Compound; Space group; System; Theory; Result
Pb3MgSe4; R-3m, no. 166; +1.5% [1-100] uniaxial strain, lateral dimensions fixed; PET-OMAD-S (machine-learned potential); "energy relative to the unstrained cell 1.387 meV/atom; uniaxial stress, positive in tension 1.101 GPa"
Y2C3N6; R-3c, no. 167; under biaxial strain of +1.2% in the (0001) plane; PET-OMat-S (machine-learned potential); "energy relative to the unstrained cell 1.316 meV/atom; mean in-plane stress, positive in tension 1.062 GPa"
zircon-type ScVO4; -; under biaxial strain of +1% in the (001) plane; GGA-PBEsol; "energy relative to the unstrained cell 1.816 meV/atom; mean in-plane stress, positive in tension 2.633 GPa"
InGaPSb; P2221, no. 17; +3% biaxial (001) strain at constant perpendicular cell length; PET-OMat-S+D3(BJ) (machine-learned potential); "energy relative to the unstrained cell 17.71 meV/atom; mean in-plane stress, positive in tension 3.252 GPa"